Simulation summary

With PET-OMat-S (machine-learned potential), we obtain for CdAg2GeS4 in I-42m (+2% [100] uniaxial strain) a strain energy Es of 0.841 meV per atom and a uniaxial stress (+ tensile, − compressive) of 0.578 GPa.
Calculations on indium tin fluoride (InSnF5) in Immm (biaxially strained by +0.75% in the (001) plane) with AM05 yield a strain energy Es of 0.733 meV per atom and a mean in-plane stress σ∥ (positive = tensile) of 0.756 GPa.
With r2SCAN, we obtain for zinc-blende BeSe in F-43m (+2.4% biaxial strain in the (111) plane, other dimensions held) a strain energy Es of 11.92 meV per atom and a mean in-plane stress σ∥ (positive = tensile) of 4.456 GPa.
Calculations on VW2 in I4/mmm (+1.5% shear strain between [001] and [110]) with MACE-MPA-0 (machine-learned potential) yield a strain energy Es of 0.898 meV per atom and a shear stress of 1.260 GPa.
With SCAN+rVV10, we obtain for BaAl2O4 in C2 (-3.6% uniaxial strain along [001]) (remark: doubtful) a strain energy Es of 11.07 meV per atom and a uniaxial stress (+ tensile, − compressive) of -4.373 GPa.
Calculations on BC8 Si (sheared by +3.6% between the [001] and [110] axes) with r2SCAN yield a strain energy Es of 5.444 meV per atom and a shear stress of 2.671 GPa.
With PET-OMat-S (machine-learned potential), we obtain for CuPN2 in I-42d (+2.4% [001] uniaxial strain) a strain energy Es of 3.324 meV per atom and a uniaxial stress (+ tensile, − compressive) of 4.673 GPa.
Calculations on wurtzite BP in P63mc (biaxially strained by -3% in the (0001) plane, cell otherwise fixed) with LDA yield a strain energy Es of 34.34 meV per atom and a mean in-plane stress σ∥ (positive = tensile) of -16.89 GPa.
Calculations on the Mg-Pt-Ni compound MgPt2Ni in Cmmm (sheared by +6.75% between the [010] and [100] axes) with MACE-MPA-0 (machine-learned potential) yield a strain energy Es of 19.44 meV per atom and a shear stress of 6.389 GPa.
With r2SCAN, we obtain for chalcopyrite GaCuTe2 (+2% [100] uniaxial strain) a strain energy Es of 1.695 meV per atom and a uniaxial stress (+ tensile, − compressive) of 1.014 GPa.
Calculations on strontium tantalum niobium oxide (Sr2TaNbO7) in Cm (biaxially strained by -1.5% in the (001) plane) with PBEsol yield a strain energy Es of 2.407 meV per atom and a mean in-plane stress σ∥ (positive = tensile) of -1.482 GPa.
Calculations on baddeleyite-type NbNO (biaxially strained by +1.5% in the (010) plane) with AM05 yield a strain energy Es of 6.257 meV per atom and a mean in-plane stress σ∥ (positive = tensile) of 6.647 GPa.
Calculations on GaAl2N3 in Imm2 (+2% biaxial strain in the (001) plane) with PET-MAD-S 1.6+D3(BJ) (machine-learned potential) yield a strain energy Es of 7.358 meV per atom and a mean in-plane stress σ∥ (positive = tensile) of 5.395 GPa.
Calculations on antiperovskite SnSr3O in Pm-3m (biaxially strained by +2.4% in the (001) plane) with N12 yield a strain energy Es of 8.412 meV per atom and a mean in-plane stress σ∥ (positive = tensile) of 2.151 GPa.
Calculations on Ag2ZnSiSSe3 in Cm (-1.6% biaxial strain in the (100) plane) with PBEsol yield a strain energy Es of 3.631 meV per atom and a mean in-plane stress σ∥ (positive = tensile) of -1.566 GPa.
With r2SCAN, we obtain for Mg3BN3 in P4/mmm (biaxially strained by -1% in the (001) plane) a strain energy Es of 2.231 meV per atom and a mean in-plane stress σ∥ (positive = tensile) of -3.164 GPa.
Calculations on Cs2TlCl3 in Immm (+1.5% biaxial strain in the (001) plane, other dimensions held) with PET-OMAD-S+D3(BJ) (machine-learned potential) yield a strain energy Es of 2.049 meV per atom and a mean in-plane stress σ∥ (positive = tensile) of 0.599 GPa.
With PET-OMat-S+D3(BJ) (machine-learned potential), we obtain for HgZn7S6Te2 in P3m1 (+2% biaxial strain in the (0001) plane) a strain energy Es of 6.286 meV per atom and a mean in-plane stress σ∥ (positive = tensile) of 2.179 GPa.
With PBEsol, we obtain for cesium strontium magnesium sulfide (Cs2SrMg2S4) in C2/m (biaxially strained by +1.6% in the (001) plane) a strain energy Es of 2.809 meV per atom and a mean in-plane stress σ∥ (positive = tensile) of 0.956 GPa.
With rev-vdW-DF2, we obtain for potassium sodium gold phosphide (KNa2Au3P2) in R-3m (sheared by +3% between the [1-100] and [0001] axes) a strain energy Es of 0.941 meV per atom and a shear stress of 0.506 GPa.
Calculations on VIr2Rh in P4/mmm (+2% biaxial strain in the (110) plane, other dimensions held) with PET-OMAD-S (machine-learned potential) yield a strain energy Es of 24.14 meV per atom and a mean in-plane stress σ∥ (positive = tensile) of 13.69 GPa.
With GFN1-xTB (tight binding), we obtain for Ga4N3As in P3m1 (biaxially strained by +3% in the (10-10) plane) a strain energy Es of 12.73 meV per atom and a mean in-plane stress σ∥ (positive = tensile) of 4.246 GPa.
Calculations on CsAlSeS in Ama2 (-0.5% uniaxial strain along [001]) with PBEsol yield a strain energy Es of 0.030 meV per atom and a uniaxial stress (+ tensile, − compressive) of -0.055 GPa.
With PBEsol, we obtain for rock-salt PbTe (uniaxial strain ∥ [111]: +3.6%, transverse dimensions constant) a strain energy Es of 8.440 meV per atom and a uniaxial stress (+ tensile, − compressive) of 2.207 GPa.